transition-state theory on HSE06-D3(BJ)//r²SCAN+rVV10 with a CCSD(T) cluster correction predicts that the etch step (*O)Si(OH)3 + H2O(g) + H2O(g) → *OH + H2O(g) + Si(OH)4(g) (H2O breaking the last Si-O back bond, with a second H2O as the proton's relay; once the site has reacted with 1 H2O) on α-quartz SiO2(0001) slab at a geminal hydroxyl coverage of 9.7 OH/nm² (1.44 nm² surface cell) (remark: r2SCAN+rVV10 missed its lab check on barriers; a higher saddle may lie on the way; the products lie above the transition state) has a log10 of the rate constant of crossing the barrier in s⁻¹ (from the adsorbed state, 25 °C) of -28.6, a log10 of the rate constant of crossing the barrier in s⁻¹ (from the adsorbed state, 250 °C) of -11.5 and a log10 of the rate constant of crossing the barrier in s⁻¹ (from the adsorbed state, 600 °C) of -2.5. transition-state theory on r²SCAN+rVV10 predicts that the ligand transfer F* + Ga(CH3)3 → CH3* + GaF(CH3)2, which hands CH3 to a top Al atom (originally bonded to 3 O and 3 F) on fluorinated α-Al2O3(0001), with 15.3 F per nm² (1.37 nm² cell) (remark: this method missed its lab check on barriers; the products lie above the transition state) has a log10 of the rate constant of crossing the barrier in s⁻¹ (from the adsorbed state, 150 °C) of -6.9, a log10 of the rate constant of crossing the barrier in s⁻¹ (from the adsorbed state, 250 °C) of -3.1 and a log10 of the rate constant of crossing the barrier in s⁻¹ (from the adsorbed state, 350 °C) of -0.6. transition-state theory on rev-vdW-DF2//r²SCAN+rVV10 predicts that the etch step *Ru + *O → RuO(g) (the Ru is an adatom, and takes O from the terrace) on Ru(0001) with 1.0 O per nm² on its terrace (1.01 nm² cell) (remark: not checked against measurements; its electronic state is in doubt; the products lie above the transition state) has a log10 of the rate constant of crossing the barrier in s⁻¹ (25 °C) of 8.1, a log10 of the rate constant of crossing the barrier in s⁻¹ (250 °C) of 10.3 and a log10 of the rate constant of crossing the barrier in s⁻¹ (600 °C) of 11.5. transition-state theory on r²SCAN+rVV10 predicts that the reaction SiH2Cl* → SiH2* + Cl* (decomposition of an adsorbed fragment; the group's Cl moves to a surface Si atom that is three or more bonds from its site, and its Si atom bonds to a surface Si atom that is two bonds from its site) at the two atoms of one dimer (Si-SiH2Cl and Si-Cl) on otherwise clean Si(001)-2×1 with one Ge atom replacing the atom at the nearest equivalent top site not bonded to the site (2.36 nm² surface cell) (remark: this method missed its lab check on barriers; the path was followed in a higher electronic state) has a log10 of the rate constant of crossing the barrier in s⁻¹ (400 °C) of 6.6, a log10 of the rate constant of crossing the barrier in s⁻¹ (600 °C) of 7.8, a log10 of the rate constant of crossing the barrier in s⁻¹ (800 °C) of 8.6 and a log10 of the rate constant of crossing the barrier in s⁻¹ (1000 °C) of 9.2. transition-state theory on RPBE//r²SCAN+rVV10 predicts that the etch step (*Ge)2SiCl2 + Cl(g) → (*Ge)SiCl3 + *Ge• (Cl• breaking the Si-Ge back bond, from the Si side; once the site has reacted with 1 Cl2; Ge in place of two of the site's Si neighbours) on Si(100)-(2×1), with one Cl on each dimer atom (1.18 nm² cell) (remark: r2SCAN+rVV10 missed its lab check on barriers; includes the strain of a crowded layer; semilocal DFT tends to lower or remove radicals' barriers; the path was followed in a higher electronic state; the saddle may be that of another motion) has a log10 of the rate constant of crossing the barrier in s⁻¹ (from the adsorbed state, 25 °C) of 8.8 and a log10 of the rate constant of crossing the barrier in s⁻¹ (from the adsorbed state, 250 °C) of 10.2. transition-state theory on HSE06-D3(BJ)//r²SCAN+rVV10 predicts that the reaction NH2* + H* → NH3(g) (recombinative desorption) at two neighbouring top atoms (Ga-NH2 and Ga-H) on otherwise H-capped GaN(0001) (in-plane strain ε = −1.5%) (H-covered to 0.75 monolayer, 1.02 nm² periodic surface cell) (remark: r2SCAN+rVV10 missed its lab check on barriers; the products lie above the transition state; the surface rearranged as it relaxed) has a log10 of the rate constant of crossing the barrier in s⁻¹ (700 °C) of 4.9, a log10 of the rate constant of crossing the barrier in s⁻¹ (900 °C) of 6.4 and a log10 of the rate constant of crossing the barrier in s⁻¹ (1100 °C) of 7.5. transition-state theory on r²SCAN+rVV10 gives the reaction AlMe2* → AlMe* + Me* (further dissociation; following AlMe3 → AlMe2* + Me*; the grafted Al is bonded to two O of the surface) on bare amorphous InGaZnO4 (1.16 nm² surface cell) (remark: not checked against measurements; one patch of a glass that a learned potential made) a log10 of the rate constant of crossing the barrier in s⁻¹ (100 °C) of 8.5, a log10 of the rate constant of crossing the barrier in s⁻¹ (200 °C) of 9.4, a log10 of the rate constant of crossing the barrier in s⁻¹ (300 °C) of 10.0 and a log10 of the rate constant of crossing the barrier in s⁻¹ (400 °C) of 10.4. transition-state theory on rev-vdW-DF2//r²SCAN+rVV10 gives the reaction O-H* + Hf(MeCp)2Me(OMe) → O-Hf(MeCp)2(OMe)* + CH4 (first ligand exchange) on hydroxylated monoclinic HfO2(-111) with 2.3×10¹⁴ cm⁻² terminal and 2.3×10¹⁴ cm⁻² bridging OH groups (1.31 nm² surface cell) (remark: r2SCAN+rVV10 missed its lab check on barriers; a higher saddle may lie on the way; other bonds change too) a log10 of the rate constant of crossing the barrier in s⁻¹ (from the adsorbed state, 100 °C) of 5.9, a log10 of the rate constant of crossing the barrier in s⁻¹ (from the adsorbed state, 200 °C) of 7.5, a log10 of the rate constant of crossing the barrier in s⁻¹ (from the adsorbed state, 300 °C) of 8.5 and a log10 of the rate constant of crossing the barrier in s⁻¹ (from the adsorbed state, 400 °C) of 9.2. transition-state theory on HSE06-D3(BJ)//r²SCAN+rVV10 predicts that the reaction MoO2Cl2 → MoO2Cl* + Cl* (dissociative adsorption) on bare Ge(100) surface with buckled (asymmetric) dimers ordered p(2×2) (1.28 nm² surface cell) (remark: r2SCAN+rVV10 missed its lab check on barriers) has a log10 of the rate constant of crossing the barrier in s⁻¹ (from the adsorbed state, 100 °C) of 9.7, a log10 of the rate constant of crossing the barrier in s⁻¹ (from the adsorbed state, 200 °C) of 10.4, a log10 of the rate constant of crossing the barrier in s⁻¹ (from the adsorbed state, 300 °C) of 10.8 and a log10 of the rate constant of crossing the barrier in s⁻¹ (from the adsorbed state, 400 °C) of 11.1. transition-state theory on HSE06-D3(BJ)//r²SCAN+rVV10 predicts that the reaction SiH4(g) → SiH3* + H* (dissociative adsorption; SiH3 goes to the Al adatom and H to the N rest atom) at an adatom and the nearest rest atom (bare Al and bare N) on clean AlN(000-1)-2×2 with Al adatoms (1.00 nm² cell) (remark: r2SCAN+rVV10 missed its lab check on barriers; a lower path may exist) has a log10 of the rate constant of crossing the barrier in s⁻¹ (from the adsorbed state, 1100 °C) of 12.3, a log10 of the rate constant of crossing the barrier in s⁻¹ (from the adsorbed state, 1350 °C) of 12.4 and a log10 of the rate constant of crossing the barrier in s⁻¹ (from the adsorbed state, 1600 °C) of 12.4. transition-state theory on RPBE//r²SCAN+rVV10 gives the reaction SiMe3* → SiMe2* + Me* (further dissociation; following SiMe3(NMe2) → SiMe3* + NMe2*; the grafted Si is bonded to one Pt of the surface) on bare Pt(111) (1.07 nm² cell) (remark: not checked against measurements; its electronic state is in doubt) a log10 of the rate constant of crossing the barrier in s⁻¹ (from the start of the path, 100 °C) of 3.1, a log10 of the rate constant of crossing the barrier in s⁻¹ (from the start of the path, 200 °C) of 5.1, a log10 of the rate constant of crossing the barrier in s⁻¹ (from the start of the path, 300 °C) of 6.4 and a log10 of the rate constant of crossing the barrier in s⁻¹ (from the start of the path, 400 °C) of 7.3. transition-state theory on HSE06-D3(BJ)//r²SCAN+rVV10 predicts that the reaction Cl(g) + H* → HCl(g) (abstraction by a radical) at a surface Ge atom on Ge(111) surface covered with adsorbed hydrogen (1.25 nm² surface cell) (remark: r2SCAN+rVV10 missed its lab check on barriers) has a log10 of the rate constant of crossing the barrier in s⁻¹ (from the adsorbed state, 300 °C) of 9.9, a log10 of the rate constant of crossing the barrier in s⁻¹ (from the adsorbed state, 400 °C) of 10.4 and a log10 of the rate constant of crossing the barrier in s⁻¹ (from the adsorbed state, 500 °C) of 10.9. transition-state theory on HSE06-D3(BJ)//r²SCAN+rVV10 with a CCSD(T) cluster correction predicts that the reaction NH2* → NH* + H* (decomposition of an adsorbed fragment; the group's H moves to a surface Si atom that is two bonds from its site) at two neighbouring atoms of a step's edge (Si-NH2 and bare Si) on bilayer-stepped 4H-SiC(000-1), otherwise H-saturated (2.62 nm² surface cell) (remark: r2SCAN+rVV10 missed its lab check on barriers) has a log10 of the rate constant of crossing the barrier in s⁻¹ (1100 °C) of 6.3, a log10 of the rate constant of crossing the barrier in s⁻¹ (1350 °C) of 7.3 and a log10 of the rate constant of crossing the barrier in s⁻¹ (1600 °C) of 8.0. transition-state theory on r²SCAN+rVV10 predicts that the reaction MoO2Cl2 → MoO2Cl* + Cl* (dissociative adsorption) on clean (110) surface of InP (1.47 nm² surface cell) (remark: this method missed its lab check on barriers) has a log10 of the rate constant of crossing the barrier in s⁻¹ (from the adsorbed state, 100 °C) of 11.9, a log10 of the rate constant of crossing the barrier in s⁻¹ (from the adsorbed state, 200 °C) of 12.0, a log10 of the rate constant of crossing the barrier in s⁻¹ (from the adsorbed state, 300 °C) of 12.1 and a log10 of the rate constant of crossing the barrier in s⁻¹ (from the adsorbed state, 400 °C) of 12.1. transition-state theory on HSE06-D3(BJ)//r²SCAN+rVV10 gives the reaction SiHCl3(g) → SiHCl2* + Cl* (dissociative adsorption; SiHCl2 goes to the As atom and Cl to the Si atom) at the two atoms of one dimer (bare Si and bare As) on otherwise H-covered Si(001) with a (2×1) reconstruction (2.36 nm² surface cell) (remark: r2SCAN+rVV10 missed its lab check on barriers) a log10 of the rate constant of crossing the barrier in s⁻¹ (from the adsorbed state, 800 °C) of 8.0 and a log10 of the rate constant of crossing the barrier in s⁻¹ (from the adsorbed state, 1000 °C) of 8.7. transition-state theory on rev-vdW-DF2//r²SCAN+rVV10 predicts that the reaction SiH2Cl2(g) → SiH2Cl* + Cl* (dissociative adsorption) at the two atoms of one dimer (bare Si and bare Si) on otherwise H-terminated Si0.75Ge0.25(001)-(2×1), coherently strained to Si (−1.0% strain) (2.36 nm² surface cell) (remark: r2SCAN+rVV10 missed its lab check on barriers; one random arrangement of the alloy) has a log10 of the rate constant of crossing the barrier in s⁻¹ (from the adsorbed state, 800 °C) of 11.3 and a log10 of the rate constant of crossing the barrier in s⁻¹ (from the adsorbed state, 1000 °C) of 11.4. transition-state theory on rev-vdW-DF2//r²SCAN+rVV10 predicts that the etch step (*N)2(*NH)SiF + HF(g) + H2O(g) → (*N)(*NH)SiF2 + *NH + H2O(g) (HF breaking the Si-N back bond (to *N), with H2O as the proton's relay) on β-Si3N4(0001) with 6.0 × 10^14 cm⁻² OH and 6.0 × 10^14 cm⁻² NH (1.50 nm² surface cell) (remark: r2SCAN+rVV10 missed its lab check on barriers; the surface is metastable, as it has a lower form) has a log10 of the rate constant of crossing the barrier in s⁻¹ (from the adsorbed state, 25 °C) of -8.2, a log10 of the rate constant of crossing the barrier in s⁻¹ (from the adsorbed state, 250 °C) of 0.1 and a log10 of the rate constant of crossing the barrier in s⁻¹ (from the adsorbed state, 600 °C) of 4.5. transition-state theory on r²SCAN+rVV10 gives the reaction H* + H* → H2(g) (recombinative desorption) at two bonded surface atoms (Ga-H and As-H) on otherwise uncovered (110) surface of Al0.5Ga0.5As (1.36 nm² surface cell) (remark: this method missed its lab check on barriers; a higher saddle may lie on the way; one random arrangement of the alloy) a log10 of the rate constant of crossing the barrier in s⁻¹ (400 °C) of 3.3, a log10 of the rate constant of crossing the barrier in s⁻¹ (550 °C) of 5.1 and a log10 of the rate constant of crossing the barrier in s⁻¹ (700 °C) of 6.4. transition-state theory on ωB97M-V//r²SCAN+rVV10 predicts that the reaction O-H* + (O)2Zr(NMe2)2* → (O)3Zr(NMe2)* + HNMe2 (later ligand exchange; following O-H* + Zr(NMe2)4 → O-Zr(NMe2)3* + HNMe2 and then O-H* + O-Zr(NMe2)3* → (O)2Zr(NMe2)2* + HNMe2; the grafted Zr is bonded to four O of the surface) on hydroxylated m-ZrO2(-111) (4.5 bridging OH nm⁻²) (1.33 nm² surface cell) (remark: r2SCAN+rVV10 missed its lab check on barriers; may be largely strain; the products lie above the transition state) has a log10 of the rate constant of crossing the barrier in s⁻¹ (from an intermediate, 100 °C) of 1.9, a log10 of the rate constant of crossing the barrier in s⁻¹ (from an intermediate, 200 °C) of 4.1, a log10 of the rate constant of crossing the barrier in s⁻¹ (from an intermediate, 300 °C) of 5.6 and a log10 of the rate constant of crossing the barrier in s⁻¹ (from an intermediate, 400 °C) of 6.6. transition-state theory on rev-vdW-DF2//r²SCAN+rVV10 predicts that the reaction OMe* → O* + CH3* (ligand's decomposition on a metal; following MeOH → OMe* + H) on Mo(110) clean surface (1.12 nm² surface cell) (remark: a structure isn't fully relaxed) has a log10 of the rate constant of crossing the barrier in s⁻¹ (100 °C) of -1.3, a log10 of the rate constant of crossing the barrier in s⁻¹ (200 °C) of 1.9, a log10 of the rate constant of crossing the barrier in s⁻¹ (300 °C) of 3.9 and a log10 of the rate constant of crossing the barrier in s⁻¹ (400 °C) of 5.4. transition-state theory on rev-vdW-DF2//r²SCAN+rVV10 predicts that the reaction SiH2Cl2(g) → SiHCl2* + H* (dissociative adsorption) at the two atoms of one dimer (bare Si and bare Si) on clean 2×1-reconstructed Si(001) surface with one Sn atom at the nearest like surface site to which the reaction site is not bonded (2.36 nm² surface cell) (remark: r2SCAN+rVV10 missed its lab check on barriers) has a log10 of the rate constant of crossing the barrier in s⁻¹ (from the adsorbed state, 800 °C) of 10.3 and a log10 of the rate constant of crossing the barrier in s⁻¹ (from the adsorbed state, 1000 °C) of 10.5. transition-state theory on RPBE//r²SCAN+rVV10 gives the etch step *ReF5 + *F → ReF6(g) (the Re is an adatom, and takes F from the terrace) on Re(0001) with 3.8 F/nm² on the terrace (1.05 nm² surface cell) (remark: not checked against measurements; a higher saddle may lie on the way; the products lie above the transition state) a log10 of the rate constant of crossing the barrier in s⁻¹ (25 °C) of -5.9, a log10 of the rate constant of crossing the barrier in s⁻¹ (250 °C) of 2.1 and a log10 of the rate constant of crossing the barrier in s⁻¹ (600 °C) of 6.3. transition-state theory on RPBE//r²SCAN+rVV10 predicts that the ligand transfer F* + AlCl(CH3)2 → CH3* + AlFCl(CH3), which hands CH3 to a top Al atom (originally bonded to 5 F) on amorphous-phase AlF3 (1.39 nm² surface cell) (remark: r2SCAN+rVV10 missed its lab check on barriers; a higher saddle may lie on the way; one site of one small amorphous model; the barrier may be largely the molecule's release from another site; the products lie above the transition state) has a log10 of the rate constant of crossing the barrier in s⁻¹ (from the adsorbed state, 150 °C) of -1.5, a log10 of the rate constant of crossing the barrier in s⁻¹ (from the adsorbed state, 250 °C) of 1.2 and a log10 of the rate constant of crossing the barrier in s⁻¹ (from the adsorbed state, 350 °C) of 3.1. transition-state theory on rev-vdW-DF2//r²SCAN+rVV10 predicts that the reaction Cl* + H* → HCl(g) (recombinative desorption) at the two atoms of one dimer (Si-Cl and Si-H) on otherwise hydrogen-covered Si0.25Ge0.75(001)-(2×1) surface (2.51 nm² surface cell) (remark: r2SCAN+rVV10 missed its lab check on barriers; one random arrangement of the alloy; the products lie above the transition state) has a log10 of the rate constant of crossing the barrier in s⁻¹ (300 °C) of -7.5, a log10 of the rate constant of crossing the barrier in s⁻¹ (400 °C) of -4.3 and a log10 of the rate constant of crossing the barrier in s⁻¹ (500 °C) of -1.9.